Simulation summary

MACE-MPA-0 (machine-learned potential) run on ordered W0.125Mo0.875 (P4/mmm, tetragonal), neutral V_{Mo} (site 1 of 4), 32-atom cell, W-rich finished: E_f = 2.87 eV
DFT (r2SCAN) run on Ba2Ca2MnCoN4 (Cm) finished: average distance between Co and its 3 nearest neighbours = 1.908 angstrom, average distance between Mn and its 3 nearest neighbours = 1.804 angstrom
r2SCAN+D3(BJ) run on cubic barium fluoride, Lu_{Ba}, 1 in 8 finished: substitutional energy = 1.78 eV
MACE-MPA-0 (machine-learned potential) run on ordered In0.625Ga0.375N (Pm, monoclinic), neutral V_{In} (site 2 of 5), 32-atom cell, from the pure elements finished: E_f = 4.85 eV
DFT-PBEsol run on Ag5Ga4 (I4/mmm, tetragonal), (110) surface, 21.0 Å film (remark: doubtful: the cells may differ in a second way, such as a distortion that only some of them made, so their differences needn't come from the stated change) finished: surface energy per unit area = 0.60 J/m²
DFT (LDA) run on Ti4Ru5Sn (P4/mmm, tetragonal), (101) surface, 9.0 Å film (remark: doubtful: it includes the strain energy of another functional's geometry) finished: surface energy per unit area = 2.93 J/m²
DFT-PBEsol run on YFeSi (P4/nmm, tetragonal), (100) surface, 6.0 Å film finished: surface energy per unit area = 1.89 J/m²
GAM run on FeCu2Co2Pt4 (Cm, monoclinic) (remark: doubtful: it includes the strain energy of another functional's geometry) finished: E_f = -0.07 eV/atom
r2SCAN+SOC run on Sc3Te4 (Cmmm, orthorhombic), neutral V_{Te} (4-fold site), 28-atom cell, Sc-rich (remark: doubtful: it includes the strain energy of another functional's geometry) finished: E_f = 1.34 eV
HSE12s run on ordered Cd0.75Hg0.25Se (Pmc21, orthorhombic), (110) surface, 11.3 Å film finished: electron affinity = 4.32 eV
r2SCAN0 run on SrV2O5 (P21/m, monoclinic) (remark: doubtful) finished: calculated largest E_g near the Fermi energy = 4.555 eV
DFT-PBEsol run on IrCo9 (P-6m2, hexagonal), Pd_{Co} (site 1 of 5), 11.1% Pd finished: density of states within about 0.4 eV of the Fermi energy = 1.061 states/eV per atom, spin polarization P close to the Fermi level = -34.18 %, total spin magnetic moment of the cell = 13.28 Bohr magnetons, maximum local spin moment = 1.791 Bohr magnetons
DFT-PBEsol run on AlBP2 (Pmn21), (100) surface, 5.2 Å film finished: surface energy per unit area = 0.93 J/m²
PET-OMat-S (machine-learned potential) run on Sc3AuAl2 (P4/mmm, tetragonal) finished: volume per atom = 19.5 Å3/atom
DFT (r2SCAN) run on ZrIr4Sn6 (I-42m, tetragonal), (001) surface, 4.8 Å film finished: electron work function = 4.67 eV
hybrid DFT (HSE06) run on Ni3CuSn3 (Cm, monoclinic), (010) surface, 10.1 Å film finished: calculated electronic band gap = 0.00 eV
DFT (LDA) run on CaAlF6 (Fm-3m), neutral F vacancy, 32-atom cell finished: density of states within about 0.4 eV of the Fermi energy = 0.922 states/eV per atom
DFT (r2SCAN) run on ordered InGaS0.5Te2.5 (Cm, monoclinic), neutral Ga_{i}, 30-atom cell finished: largest atomic shift in the host crystal = 0.882 angstrom
hybrid DFT (HSE06) run on ordered W0.5Mo0.5S1.5Se0.5, As_{S} (site 2 of 3) in a sheet, 5.56% As finished: calculated largest E_g near the Fermi energy = 1.926 eV, calculated gap between the highest occupied and lowest unoccupied levels = 0.000 eV
DFT (r2SCAN) run on InAlNSb (P3m1, trigonal), (11-20) surface, 3.9 Å film finished: ionisation energy = 5.34 eV
hybrid DFT (HSE06) run on Zr4CuGa (I422), neutral Cu-on-Zr antisite, 24-atom cell, from the pure elements (remark: doubtful: it includes the strain energy of another functional's geometry) finished: E_f = 1.37 eV
DFT-PBEsol run on Sn2AsTe (R3m, rhombohedral) (remark: without LO-TO splitting) finished: maximum zone-center phonon frequency (no LO-TO splitting) = 151 1/cm
SevenNet-l3i5 (machine-learned potential) run on Co7Ni (Fm-3m, cubic) finished: incompressibility = 135 GPa
GAM run on Zr2Sn (I4/mmm, tetragonal), (101) surface, 13.8 Å film (remark: doubtful: it includes the strain energy of another functional's geometry) finished: surface energy per unit area = 2.09 J/m²
DFT (r2SCAN) run on TiMoAl4 (Imma, orthorhombic), (110) surface, 8.2 Å film finished: surface energy per unit area = 1.91 J/m²
DFT (r2SCAN) run on Pt2Zn3Sn2 (P63/mmc), In substituting for Zn (9-fold site), 1 in 18 finished: substitutional energy = 0.46 eV
DFT (r2SCAN) run on Sc6Au5Ag (Cmmm), (010) surface, 14.3 Å film finished: surface energy per unit area = 1.21 J/m²
PET-OMat-S (machine-learned potential) run on Pd3NiZn2 (Cmmm, orthorhombic), (010) surface, 6.3 Å film finished: surface energy per unit area = 1.33 J/m²
r2SCANh run on calcium iridium oxide Ca₄IrO₆ (No. 167), Bi-for-Ir substitution, substituted fraction x = 1/4 finished: calculated largest E_g near the Fermi energy = 1.655 eV, calculated gap between the highest occupied and lowest unoccupied levels = 0.575 eV, total spin magnetic moment of the cell = 2 Bohr magnetons, maximum local spin moment = 0.943 Bohr magnetons
DFT (LDA) run on CuGaOS (P21/c, monoclinic), (001) surface, 8.8 Å film finished: electron affinity = 4.22 eV
MACE-MPA-0 (machine-learned potential) run on ScPt5 (P6/mmm, hexagonal) finished: elastic modulus C44 = 45.62 GPa, highest Γ-point phonon frequency of the simulation cell = 245.8 1/cm, ν_H = 0.361, polycrystalline longitudinal sound velocity = 4.125 km s⁻¹, isotropic aggregate V_S = 1.926 km s⁻¹, Debye temperature from elastic wave velocities = 246.8 K
EAM (force field) run on MgZr2Ti (P4/mmm, tetragonal) (remark: without LO-TO splitting) finished: maximum zone-center phonon frequency (no LO-TO splitting) = 289 1/cm